Calculated properties

NiZn3Zr2 (P63/mmc, No. 194) by r2SCAN → mean Bader basin volume (Zr) 16.2 Å³, mean Bader basin volume (Ni) 16.1 Å³, mean Bader basin volume (Zn) 15.5 Å³
CdNaSb (Pnma, No. 62) by r²SCAN+rVV10 → mean Bader basin volume (Na) 10.4 Å³, mean Bader basin volume (Cd) 25.2 Å³, mean Bader basin volume (Sb) 43.6 Å³
Ga3Mg4Pd2 (C2/m, No. 12) by r2SCAN → mean Bader basin volume (Mg) 6.7 Å³, mean Bader basin volume (Pd) 28.5 Å³, mean Bader basin volume (Ga) 25.4 Å³
Ca2MoN4Sr (Pbca, No. 61) by r2SCAN → mean Bader basin volume (Sr) 19.0 Å³, mean Bader basin volume (Ca) 12.8 Å³, mean Bader basin volume (Mo) 11.7 Å³, mean Bader basin volume (N) 19.0 Å³
BiCdS2Cl (Pnma) by r2SCAN → mean Bader basin volume (Bi) 23.0 Å³, mean Bader basin volume (Cd) 16.7 Å³, mean Bader basin volume (S) 26.4 Å³, mean Bader basin volume (Cl) 28.5 Å³
O12Y4Zr3 (P-1, No. 2) by r2SCAN → mean Bader basin volume (Y) 12.3 Å³, mean Bader basin volume (Zr) 10.4 Å³, mean Bader basin volume (O) 14.3 Å³
C6H8Na2O11S2 (P-1, No. 2) by r²SCAN+rVV10 → mean Bader basin volume (Na) 8.3 Å³, mean Bader basin volume (H) 2.3 Å³, mean Bader basin volume (C) 8.7 Å³, mean Bader basin volume (O) 16.6 Å³, mean Bader basin volume (S) 4.9 Å³
La2O7Pd2 (Fd-3m, No. 227) by r2SCAN → mean Bader basin volume (La) 17.4 Å³, mean Bader basin volume (Pd) 11.7 Å³, mean Bader basin volume (O) 12.4 Å³
tetragonal zircon BiVO4 (I41/amd) by r2SCAN → mean Bader basin volume (Bi) 16.2 Å³, mean Bader basin volume (V) 7.6 Å³, mean Bader basin volume (O) 15.5 Å³
NbO6ScSr2 (C2/m, No. 12) by r2SCAN → mean Bader basin volume (Sr) 16.2 Å³, mean Bader basin volume (Sc) 8.1 Å³, mean Bader basin volume (Nb) 8.7 Å³, mean Bader basin volume (O) 13.6 Å³
GeRh2Ta (Cmcm, No. 63) by r2SCAN → mean Bader basin volume (Rh) 16.8 Å³, mean Bader basin volume (Ta) 13.5 Å³, mean Bader basin volume (Ge) 13.6 Å³
EuF3Fr (Pm-3m, No. 221) by r2SCAN → mean Bader basin volume (Fr) 40.2 Å³, mean Bader basin volume (Eu) 18.5 Å³, mean Bader basin volume (F) 17.4 Å³
Zn3Fe3(AsO4)4 (P21/c) by r²SCAN+U → mean Bader basin volume (Zn) 9.9 Å³, mean Bader basin volume (Fe) 11.0 Å³, mean Bader basin volume (As) 7.9 Å³, mean Bader basin volume (O) 14.5 Å³
ScNi2Al5 (I4/mmm) by r2SCAN → mean Bader basin volume (Sc) 11.5 Å³, mean Bader basin volume (Ni) 20.5 Å³, mean Bader basin volume (Al) 12.7 Å³
C18H15NO3 (P-1, No. 2) by r²SCAN+rVV10 → mean Bader basin volume (C) 10.1 Å³, mean Bader basin volume (H) 6.1 Å³, mean Bader basin volume (O) 16.2 Å³, mean Bader basin volume (N) 12.9 Å³
BaLa2Ni9 (R-3m, No. 166) by r2SCAN → mean Bader basin volume (Ba) 20.6 Å³, mean Bader basin volume (La) 19.6 Å³, mean Bader basin volume (Ni) 13.9 Å³
Rb2UO2Cl4·2H2O (P-1) by r2SCAN → mean Bader basin volume (Rb) 27.1 Å³, mean Bader basin volume (U) 16.1 Å³, mean Bader basin volume (O) 19.3 Å³, mean Bader basin volume (H) 2.7 Å³, mean Bader basin volume (Cl) 35.2 Å³
Cl5CsRb2Sr (Immm, No. 71) by r²SCAN+rVV10 → mean Bader basin volume (Cs) 43.0 Å³, mean Bader basin volume (Rb) 28.9 Å³, mean Bader basin volume (Sr) 17.4 Å³, mean Bader basin volume (Cl) 38.0 Å³
CoScSi (Pnma, No. 62) by r2SCAN → mean Bader basin volume (Sc) 10.5 Å³, mean Bader basin volume (Co) 15.3 Å³, mean Bader basin volume (Si) 17.7 Å³
C18H28N4O8 (P-1, No. 2) by r²SCAN+rVV10 → mean Bader basin volume (C) 8.0 Å³, mean Bader basin volume (H) 5.5 Å³, mean Bader basin volume (O) 17.0 Å³, mean Bader basin volume (N) 13.8 Å³
Pr2O2S (P-3m1) by r2SCAN → mean Bader basin volume (Pr) 18.2 Å³, mean Bader basin volume (O) 15.4 Å³, mean Bader basin volume (S) 29.0 Å³
CsHgHfTe3 (P-1) by r²SCAN+rVV10 → mean Bader basin volume (Cs) 39.3 Å³, mean Bader basin volume (Hg) 30.4 Å³, mean Bader basin volume (Hf) 15.2 Å³, mean Bader basin volume (Te) 44.3 Å³
Ca2Ni3Si2 (Pmma, No. 51) by r2SCAN → mean Bader basin volume (Ca) 14.3 Å³, mean Bader basin volume (Ni) 15.5 Å³, mean Bader basin volume (Si) 22.6 Å³
Ba2Nb6O15(TeO3)2 (C2/m) by r2SCAN → mean Bader basin volume (Ba) 24.4 Å³, mean Bader basin volume (Nb) 9.2 Å³, mean Bader basin volume (Te) 17.3 Å³, mean Bader basin volume (O) 14.9 Å³